Simulation summary

Zr4CoAg (P4/mmm), (110) surface, 6.8 Å film | HSE06 | electronic density of states near the Fermi level (within about 0.2 eV): 0.598 states/eV per atom | largest local spin magnetic moment μ_spin: 1.814 Bohr magnetons
VMoS3Te (P-6m2) | PBEsol | electronic density of states near the Fermi level (within about 0.4 eV): 0.533 states/eV per atom | largest local spin magnetic moment μ_spin: 0.000 Bohr magnetons
ZnTi5Sb2(101) surface (I4/mcm), 11.4-Å-thick slab | r2SCAN | work function Φ: 3.76 eV
TaSrBa2O6(010) surface (C2/m), 9.1-Å-thick slab | HISS | calculated electronic band gap: 0.00 eV